{"formula": "ordered Mg0.5Cd0.5Te0.25Se0.75", "sg": "C2, monoclinic", "case": "holes in the valence band", "xc": "HSE06 with spin–orbit coupling", "Seebeck coefficient S at T = 900 K and doping concentration 1e+18 cm⁻³ [uV/K]": 710, "Seebeck coefficient S at T = 900 K and doping concentration 1e+19 cm⁻³ [uV/K]": 512, "Seebeck coefficient S at T = 900 K and doping concentration 1e+20 cm⁻³ [uV/K]": 317, "Seebeck coefficient S at T = 900 K and doping concentration 1e+21 cm⁻³ [uV/K]": 143}
{"formula": "Ga3O3(PO4)", "sg": "R3m", "case": "holes", "xc": "r2SCAN with spin–orbit coupling", "Seebeck coefficient S at T = 900 K and doping concentration 1e+18 cm⁻³ [uV/K]": 875, "Seebeck coefficient S at T = 900 K and doping concentration 1e+19 cm⁻³ [uV/K]": 677, "Seebeck coefficient S at T = 900 K and doping concentration 1e+20 cm⁻³ [uV/K]": 479, "Seebeck coefficient S at T = 900 K and doping concentration 1e+21 cm⁻³ [uV/K]": 281}